{"compound": "monoclinic W2GeSn3", "space_group": "Cm", "system": "strained +4.5% in shear between [010] and [001]", "method": "DFT (PBEsol)", "theoretical band gap E_g [eV]": 0.00}
{"compound": "monoclinic RuFeP4", "space_group": "P2/m", "system": "(001)-plane biaxial strain: -1%", "method": "HSE06 hybrid DFT", "theoretical band gap E_g [eV]": 1.08}
{"compound": "rhombohedral Pt2Se3", "space_group": "R-3m", "method": "HSE06 hybrid DFT", "theoretical band gap E_g [eV]": 0.00}
{"compound": "In2Al4P3Sb3", "space_group": "P-4m2", "system": "on the lattice of Ga2Al4P3Sb3", "method": "HSE06 hybrid DFT", "theoretical band gap E_g [eV]": 1.09}
{"compound": "trigonal Mg2CdZnS4", "space_group": "P3m1", "system": "(0001) plane strained biaxially by +2.4%, remaining dimensions unchanged", "method": "DFT-LDA", "theoretical band gap E_g [eV]": 1.61}
{"compound": "trigonal TiP2O6F2", "space_group": "P-3", "method": "r2SCAN+SOC", "theoretical band gap E_g [eV]": 3.60}
{"compound": "rhombohedral MgZn6Te7", "space_group": "R3m", "method": "LAK", "theoretical band gap E_g [eV]": 2.06}
{"compound": "trigonal Zr3VIn2C2", "space_group": "P3m1", "method": "DFT (PBEsol)", "theoretical band gap E_g [eV]": 0.00}
{"compound": "SnS2O6", "space_group": "P-3m1", "method": "rev-vdW-DF2", "theoretical band gap E_g [eV]": 2.64}
{"compound": "monoclinic GdScCu4", "space_group": "P2_1/m", "method": "HSE12s", "theoretical band gap E_g [eV]": 0.00}
{"compound": "tetragonal Ta2WGe2", "space_group": "P4/mbm", "system": "(001) plane strained biaxially by +3%, remaining dimensions unchanged", "method": "DFT-LDA", "theoretical band gap E_g [eV]": 0.00}
{"compound": "trigonal Hf3Zr2VN6", "space_group": "P3m1", "system": "(0001)-plane biaxial strain: -1%", "method": "HISS", "theoretical band gap E_g [eV]": 0.00}
{"compound": "In5GaSb3As3", "space_group": "Cm", "method": "HSE06 hybrid DFT", "theoretical band gap E_g [eV]": 0.00}
{"compound": "tetragonal AgAl2Se4", "space_group": "P-42m", "method": "r2SCAN+D4", "theoretical band gap E_g [eV]": 0.00}
{"compound": "C6H3Cl3", "space_group": "C2/c", "system": "at 3 GPa", "method": "HSEsol", "theoretical band gap E_g [eV]": 4.21}
{"compound": "Ta2MoSe4Te2", "space_group": "P-6m2", "method": "HSE06 hybrid DFT", "theoretical band gap E_g [eV]": 0.00}
{"compound": "trigonal Fe2Co", "space_group": "P-3m1", "system": "(0001) plane strained biaxially by +2.4%, remaining dimensions unchanged", "method": "HSE06 hybrid DFT", "theoretical band gap E_g [eV]": 0.00}
{"compound": "cubic InGe", "space_group": "F-43m", "method": "rSCAN", "theoretical band gap E_g [eV]": 0.00}
{"compound": "tetragonal TaRu", "system": "(100)-plane biaxial strain: +0.5%", "method": "TM", "theoretical band gap E_g [eV]": 0.00}
{"compound": "tetragonal Ag6SnSO8", "space_group": "I4_1/amd", "system": "(110)-plane biaxial strain: +2%", "method": "GAM", "theoretical band gap E_g [eV]": 0.00}
{"compound": "Cs2TaOCl5", "space_group": "I4mm", "method": "HSE06 hybrid DFT", "theoretical band gap E_g [eV]": 4.15}
{"compound": "cubic cobaltous oxide", "space_group": "Fm-3m", "system": "(110)-plane biaxial strain: -1.6%", "method": "DFT (PBEsol)", "remark": "not the ground state", "theoretical band gap E_g [eV]": 0.00}
{"compound": "orthorhombic In3GaAs2Sb2", "space_group": "Pmm2", "method": "DFT-LDA", "theoretical band gap E_g [eV]": 0.00}
{"compound": "HfVSeTe3", "space_group": "Pm", "method": "HSE06 hybrid DFT", "theoretical band gap E_g [eV]": 0.00}